Computed values

DFT-r2SCAN predicts that YScMn₂Ge₂C in Cm has a magnetization M of 0.01 Bohr magnetons per atom.